Calculated properties

With DFT-HSE06, we obtain for rock-salt SrO a calculated smallest direct gap of 4.89 eV. Measurements on it find a smallest direct gap of 5.79 eV (NaCl type, single crystal, 2 K, direct gap at X point).
Calculations on rhombohedral GaCr(BO3)2 in R-3 with DFT-HSE06 yield a calculated smallest direct gap of 5.11 eV and a calculated E_gap with SO coupling of 5.08 eV.
With DFT-HSE06, we obtain for InAlSiTe4 in I222 a calculated smallest direct gap of 1.75 eV and a calculated E_gap with SO coupling of 1.51 eV.
With DFT-HSE06, we obtain for orthorhombic Al2VO5 in Cmcm a calculated smallest direct gap of 2.71 eV.
Calculations on SbSF in Pna21 with DFT-HSE06 yield a calculated smallest direct gap of 2.32 eV and a calculated E_gap with SO coupling of 2.27 eV.
With DFT-HSE06, we obtain for trigonal Tl2O in P-3m1 a calculated smallest direct gap of 1.20 eV and a calculated E_gap with SO coupling of 0.86 eV.
Calculations on Ce2Y2O7 in Fd-3m with DFT-HSE06 yield a calculated smallest direct gap of 3.24 eV.
Calculations on LiCr2Mo3O12 in P-1 with DFT-HSE06 yield a calculated smallest direct gap of 1.91 eV, a calculated density of 3.77 g/cc and an energy relative to the most stable decomposition products of 44 meV/atom.
Calculations on K6LiAl3Ge2O12 in P1 with DFT-HSE06 yield a calculated smallest direct gap of 4.86 eV and a calculated E_gap with SO coupling of 4.86 eV.
Calculations on tetragonal BaPbTi2O6 in I4mm with HSEsol yield a calculated smallest direct gap of 3.62 eV, a calculated E_gap with SO coupling of 3.10 eV, a calculated density of 7.16 g/cc and an energy relative to the most stable decomposition products of 4 meV/atom.
With DFT-HSE06, we obtain for orthorhombic Sb3AsS6 in Pmc21 a calculated smallest direct gap of 1.47 eV.
Calculations on LiAlSnSiN4 in I-4 with DFT-HSE06 yield a calculated smallest direct gap of 4.02 eV.
Calculations on monoclinic CaV3O8 in C2/m with DFT-HSE06 yield a calculated smallest direct gap of 2.65 eV, a calculated density of 3.31 g/cc and an energy relative to the most stable decomposition products of 18 meV/atom.
With DFT-HSE06, we obtain for tetragonal ZnBe4Se5 in I-4 a calculated smallest direct gap of 4.09 eV and a calculated E_gap with SO coupling of 3.44 eV.
Calculations on trigonal MgBe3S4 in P3m1 with DFT-HSE06 yield a calculated smallest direct gap of 4.38 eV, a calculated density of 2.39 g/cc and an energy relative to the most stable decomposition products of 114 meV/atom.
Calculations on Cs3GdF6 in Ia-3 with DFT-HSE06 yield a calculated smallest direct gap of 6.92 eV.